We ran r²SCAN on Pt4Ca5 in C2/m (under biaxial strain of +1.5% in the (001) plane) and found that its maximum distance from Ca to its first-shell neighbors is 3.271 Å and its ε⊥ (normal to the (001) plane) is -1.726 %. When NiPdCaSrAs4 in P1 (uniaxial [100] strain of +0.5%) is calculated with r²SCAN, the maximum distance from Ca to its first-shell neighbors is 3.492 Å and the average transverse strain is -0.173 %. When AgCuPd2La2Ca2 in Cm (1 GPa) is calculated with r²SCAN, the maximum distance from Ca to its first-shell neighbors is 3.159 Å and the volumetric change is -1.836 %. When CaCuO2 in Cmmm (at 4 GPa) is calculated with r²SCAN, the maximum distance from Ca to its first-shell neighbors is 2.503 Å and the volumetric change is -3.022 %. We ran r²SCAN on Bi4Zn2Sr2CaBa in Cm (under biaxial strain of +1.5% in the (001) plane) and found that its maximum distance from Ca to its first-shell neighbors is 3.409 Å and its ε⊥ (normal to the (001) plane) is -1.674 %. When TaCa2O3 in Immm (8 GPa) is calculated with r²SCAN, the maximum distance from Ca to its first-shell neighbors is 2.330 Å and the volumetric change is -4.315 %. We ran r²SCAN on Ga4Ca2Na in Immm (under biaxial strain of -1.5% in the (100) plane) and found that its maximum distance from Ca to its first-shell neighbors is 4.083 Å and its ε⊥ (normal to the (100) plane) is 3.648 %. When Ca2Pt2In in C2/c (+1% biaxial strain in the (100) plane) is calculated with r²SCAN, the maximum distance from Ca to its first-shell neighbors is 3.764 Å and the ε⊥ (normal to the (100) plane) is -1.006 %.